Computed values

crystal & symmetry & system & theory & lowest optical phonon at the zone centre (negative if imaginary) [cm⁻¹] \\
\hline
ScNiF6 & R-3 & at 3 GPa & r²SCAN & 149.8 \\